First-principles data

LuPtAl in Pnma, neutral lutetium vacancy (V_Lu), 24-atom cell, from the pure elements by MACE-MPA-0 (machine-learned potential) -> formation enthalpy 3.17 eV
Sr3Ir4Ga4 in I-42m, silicon substitutional on gallium (Si_Ga), 1 in 12 by PBEsol -> ΔE_sub -0.76 eV
Cd4SnS4Se in R3m, neutral cadmium on the sulfur site (Cd_S) (site 1 of 4), 30-atom cell, from the pure elements by r²SCAN+SOC (remark: doubtful: it includes the strain energy of another functional's geometry) -> formation enthalpy 3.49 eV
Li2RaGeSe4 in I-42m by r2SCAN -> lattice parameter a 7.053 Å, c-axis length 8.641 Å
WCl3Br in C2/m, tellurium substitutional on bromine (Te_Br), 1 in 6 by PET-OMat-S+D3(BJ) (machine-learned potential) -> ΔE_sub 1.67 eV
HfNb2Sb in Cmcm, (001) facet, 3.6 Å film by HISS -> DOS near E_F (about ±0.2 eV) 0.854 states/eV per atom
Ga2TeS in C2/m by r²SCAN+D3(BJ) -> electron effective mass 0.31 m_0
lithium antimonate (LiSbO3) in R-3c, (11-20) facet, 5.2 Å film by r2SCAN -> computed bandgap energy 2.08 eV
FeBi2SnO6 in P21/c by SevenNet-0 (machine-learned potential) -> G_VRH 34.56 GPa, E_VRH 94.80 GPa, ν_VRH 0.372, polycrystalline longitudinal sound velocity 4.460 km s⁻¹, transverse sound velocity v_t of the polycrystalline aggregate 2.015 km s⁻¹, Debye temperature Θ_D from the average sound velocity 284.6 K
WMnRh6 in P4/mmm by PBEsol -> magnetization M 0.41 μB per atom
Fe2CoSn in F-43m, indium substitutional on tin (In_Sn), 1 in 8 by BEEF-vdW -> DOS near E_F (about ±0.4 eV) 0.776 states/eV per atom, spin polarization P close to the Fermi level -36.46 %, total spin moment per cell 44.68 Bohr magnetons, maximum spin magnetic moment on a single atom 2.723 Bohr magnetons
PdAuIn2, (110) film, about 12 Å thick by r2SCAN (remark: doubtful) -> DOS near E_F (about ±0.2 eV) 0.288 states/eV per atom
Mn2IrN in P-6m2, (11-20) facet, 4.0 Å film by LDA (remark: doubtful: it includes the strain energy of another functional's geometry) -> surface formation energy 4.18 J/m^2
beta-H2CoO2, sheet, 4 layers by LDA -> DOS near E_F (about ±0.2 eV) 0.879 states/eV per atom, spin polarization P close to the Fermi level -99.99 %, maximum spin magnetic moment on a single atom 2.525 Bohr magnetons
Mg3Au2In2Ge2 in Cm by MACE-MPA-0 (machine-learned potential) -> bulk elastic modulus 50 GPa
CaCrP2O7 in P-1, neutral oxygen vacancy (V_O) (site 1 of 7), 44-atom cell by PBEsol+DMFT (remark: not the ground state) -> maximum PM-phase persistent d-shell moment 3.953 Bohr magnetons, largest instantaneous d-electron local moment 4.006 Bohr magnetons